[BEEF-vdW] WMo3S4Te4 [P-6m2]: computed highest occupied to lowest unoccupied eigenvalue gap = 0.000 eV
[PBEsol] Sr2AsCl [R-3m]: E_f = -1.7 eV atom⁻¹
[PBEsol] MgLaSn2 [I-42m], Cd substituting for Mg, 1 in 8: substitution energy = 0.3 eV
[PBEsol] tetragonal CrMn2Al [P4/mmm], neutral Mn-on-Cr antisite defect, 32-atom simulation cell (remark: doubtful): average DOS within approximately ±0.4 eV of the Fermi level = 0.929 states/eV per atom, spin polarization near the Fermi level = -43.43 %, net spin magnetic moment per cell = 5.543 Bohr magnetons, highest spin magnetic moment among all atomic sites = 1.504 Bohr magnetons
[LDA] Y2SnC [P63/mmc], (11-20) surface, 9.0 Å film (remark: doubtful: it includes the strain energy of another functional's geometry): E_surf = 1.4 J/m^2
[LDA] RbCaCl3 [P4/mbm], (101) surface, 8.7 Å film (remark: doubtful: it includes the strain energy of another functional's geometry): E_surf = 0.4 J/m^2
[r²SCAN] AgCu3Ni2Sn2 [R-3m], (11-20) surface, 8.6 Å film: ⟨d_NN⟩ = 2.518 angstrom, vertical distance between the film's topmost and bottommost nuclei = 7.218 angstrom, shortest interatomic distance = 2.461 angstrom
[r2SCAN+SOC] tetragonal Y2TaNbSi2 [P-4m2], neutral H interstitial, 24-atom simulation cell: average DOS within approximately ±0.4 eV of the Fermi level = 0.623 states/eV per atom
[TASK] trigonal BaMnWO6 (11-20) [P312], film thickness 10.2 Å: highest spin magnetic moment among all atomic sites = 3.072 Bohr magnetons
[r²SCAN] cubic MgPtAgGa [F-43m], substitutional In impurity at the Mg site, on 1 of 8 sublattice sites (remark: doubtful): substitution energy = 1.0 eV
[PBEsol] hexagonal ScCo2 (10-10) [P6_3/mmc], film thickness 4.1 Å: E_surf = 2.1 J/m^2
[PBEsol] trigonal Co5Pd [P-3m1]: average DOS within approximately ±0.4 eV of the Fermi level = 0.980 states/eV per atom, spin polarization near the Fermi level = -49.74 %, arithmetic mean of the Voigt and Reuss shear moduli = 101.1 GPa, Young's modulus (Voigt–Reuss–Hill average) = 265.3 GPa, C11 = 397.7 GPa, C12 = 183.1 GPa